* clean Ru(0001), surface Ru atom (bonded to 9 Ru, and to Si of the adsorbate; level with the adsorbate-free surface's top heavy atom) beside reacted Si(nPr)Cl3 (split into C3H7Cl2Si (on Ru) and Cl (on Ru)), adsorbed at a surface density of 0.99 × 10¹⁴ per cm²: r²SCAN on r²SCAN+rVV10 geometries (remark: other products may be lower) Ru Bader charge (ground state) -0.38 e, q_Bader(Ru) with the core hole (hole charge included) -0.66 e
* He–Li pair (neutral atoms, isolated), energy: CM frame, scattering: classical, potential: repulsive part, state: lowest found: scalar-relativistic r²SCAN (remark: not checked against measurements) transport cross section at 100 eV 0.463 Å², transport cross section at 300 eV 0.137 Å², transport cross section at 1000 eV 0.0290 Å²
* amorphous SiO2 slab bearing 4.1 OH per square nanometer of surface, band of the bend of OH bonded to Si (the lower in wavenumber of 2 such; one mode per cell) at the reacting site after the step O-H* + O-SiMe2(NMe2)* → (O)2SiMe2* + HNMe2 (earlier: SiMe2(NMe2)2 binds at O-H and loses NMe2 as HNMe2), 1.5 nm² per periodic cell: DFT (PBEsol) (remark: not checked against measurements; one small patch, and a learned potential made the glass; the product may have lower forms) IR intensity per cell with the field normal to the surface 63 km/mol
* amorphous GaZnO_x (Ga/Zn = 1/1), O atom (bonded to 2 Ga and 1 Zn; 3.84 Å from the defect) at an O vacancy holding two H (charge 0; as two H on metals; the missing O was bonded to 2 Ga and 1 Zn; nearest metals Ga at 1.8 Å, Zn at 1.9 Å, Ga at 2.2 Å, Zn at 3.2 Å and Ga at 3.2 Å): r2SCAN meta-GGA (remark: not checked against measurements; a learned potential made the glass; with the core hole its sign may differ) initial-state O 1s core-level binding energy shift relative to the O average in the defect-free film -0.07 eV, defect-induced initial-state shift in the O 1s binding energy of the same atom -0.07 eV
* SnH4/Cu(111), clean surface, coverage 1.14 per nm², reacted: split into SnH2 (on Cu) and 2 × H (on Cu), 2 Sn-H bonds opened: r²SCAN+rVV10 net atomic (Bader) charge on the original adsorbate atoms -0.42 e, Δφ upon adsorption -0.16 eV
* reaction IrF6(g) + (CH3)2NNH2(g) → Ir(s) + 2 HCN(g) + 6 HF(g): optB88-vdW//rev-vdW-DF2 (remark: this method missed its lab check, putting depositions too far uphill) ZPE-uncorrected reaction energy (electronic energies only) -2.78 eV, thermodynamic driving force as ΔG of reaction at 200 °C, each gas at 1 bar -7.38 eV, thermodynamic driving force as ΔG of reaction at 300 °C, each gas at 1 bar -8.25 eV, thermodynamic driving force as ΔG of reaction at 400 °C, each gas at 1 bar -9.13 eV
* hydrogenated amorphous silicon carbide (SiC:H) with 42% H (modelled as Si40C44H60), reaction Si-Si + H2O → Si-OH + H-Si of one molecule with one Si-Si bond, at one 2.49 Å bond picked for a low product, with the attacked Si bonded to 1 H, 2 C and 1 Si, and the leaving Si to 3 C and 1 Si at angles of 98°, 107° and 135° to the bond: PBE0-D3(BJ) on r²SCAN+rVV10 geometries (remark: barely checked against measurements; the glass is a bond-switching model; probably about 0.2 eV too low, to judge by coupled cluster on molecules) relative TS energy ΔETS (w.r.t. the gas-phase reactant and guest-free glass) 1.74 eV, barrier to reaction from the molecule's energetically most favourable state beside the bond 1.95 eV
* InGaZnO4 in the amorphous phase, O atom (bonded to 2 In and 1 Ga; 3.29 Å from the defect) at an O vacancy holding one H (charge +1; as H on metal; the missing O was bonded to 2 In and 1 Zn; nearest metals In at 2.0 Å, In at 2.2 Å, Zn at 2.6 Å, Ga at 3.4 Å and Ga at 3.6 Å): LAK on r²SCAN geometries (remark: such values missed their lab check; a learned potential made the glass; includes a lasting rearrangement of the glass) C_Q (e²qQ/h) of ¹⁷O 3.43 MHz
* wurtzite GaN (space group No. 186), O–Zn defect pair (O_N–Zn_Ga), q = 0: r2SCAN meta-GGA avg. Bader charge (3 Ga sites, 2.5 Å from defect center) 1.66 e, avg. Bader charge (3 N sites, 2.5 Å from defect center) -1.60 e, avg. Bader charge (2 N sites, 3.8 Å from defect center) -1.62 e, avg. Bader charge (2 Ga sites, 3.8 Å from defect center) 1.61 e, avg. Bader charge (2 Ga sites, 4.0 Å from defect center) 1.61 e, avg. Bader charge (2 N sites, 4.0 Å from defect center) -1.61 e
* w-AlN, S–N defect pair (S_N–N_i), charge 0, atom: S with 1 N at 1.67 Å and 4 Al at 2.13 to 2.65 Å, part of the defect: r2SCAN meta-GGA net Bader charge on S in the ground state -0.58 e
* amorphous Al2O3 surface bearing 7.2 OH groups per nm², reaction OH* + FC6H4NH2 → C6H5FN* + H2O, 1.11 nm² slab cell, gas phase at 10 Pa: transition-state theory on r²SCAN+rVV10 (remark: not checked against measurements; one patch of a glass that a learned potential made; the slab has a lower form) Arrhenius activation energy for desorption of the gaseous product at 250 °C 0.40 eV, log10 of the attempt frequency for desorption of the volatile product in s⁻¹ at 250 °C 15.5, log10 k in s⁻¹ for the product desorption step at 250 °C 11.7
* HfSi2 (space group No. 63), silicon-on-hafnium-site plus hafnium monovacancy pair: r²SCAN + transition-state theory with r²SCAN vibrations (remark: this method missed its lab check on diffusion in compounds; a lower path may exist) base-10 logarithm of the c-axis defect diffusivity in cm²/s at 300 °C -32.4
* Al (space group No. 225), Ti-F complex (substitutional Ti and off-center substitutional F on two Al sites), 108-site cell, d_pair = 4.97 Å, site-to-site distance 3.99 Å, no host neighbors in common, CN(F–Al) = 3: r2SCAN meta-GGA shortest F-Al interatomic distance 1.94 Å, off-center displacement of F 1.53 Å
* gaseous BO⁺, singlet, cation of: boron monoxide: r²SCAN-D4//ωB97X-D3(BJ) singlet–triplet electronic energy gap (ET − ES) 0.14 eV
* Tc–Cs pair (neutral atoms, isolated), most stable electronic state found: scalar-relativistic r²SCAN highest occupied orbital eigenvalue εH at 0.8 Å -4.68 eV, highest occupied orbital eigenvalue εH at 0.9 Å -4.36 eV, highest occupied orbital eigenvalue εH at 1 Å -4.63 eV, highest occupied orbital eigenvalue εH at 1.1 Å -5.37 eV, highest occupied orbital eigenvalue εH at 1.2 Å -4.99 eV, highest occupied orbital eigenvalue εH at 1.3 Å -5.28 eV
* the reaction CH2NC* → CHNC* + H* on Co(0001): rev-vdW-DF2 (remark: not checked against measurements) ΔEr (each adsorbed species calculated separately) 0.00 eV